HF on Si-terminated ZrSi₂(021) (cell axes c < a < b) by detailed balance with unit sticking on optB88-vdW//rev-vdW-DF2 (remark: the same calculation in rev-vdW-DF2 missed its lab check on binding energies) → log10 of the rate constant for desorption in s⁻¹ at 200 °C 10.2, log10 of the rate constant for desorption in s⁻¹ at 300 °C 11.0, log10 of the rate constant for desorption in s⁻¹ at 400 °C 11.6